Crystal  Space group  Theory  Result
PdPt6Ag  Amm2  DFT-r2SCAN  interband ε_2 at 0.5 eV 148; interband ε_2 at 0.75 eV 71; interband ε_2 at 1 eV 48; interband ε_2 at 1.25 eV 32; interband ε_2 at 1.5 eV 24; interband ε_2 at 2 eV 17
rubidium potassium palladium fluoride (RbK₂PdF₅)  P4/mbm  DFT-r2SCAN  EFG tensor eigenvalue V_zz for Rb -3.38 ×10²¹ V/m²; EFG asymmetry parameter η at the Rb site 0.00; Rb quadrupolar coupling magnitude 10.9 MHz; Rb NQR frequency ν_NQR (highest line) 5.45 MHz; EFG tensor eigenvalue V_zz for K -2.45 ×10²¹ V/m²; EFG asymmetry parameter η at the K site 0.27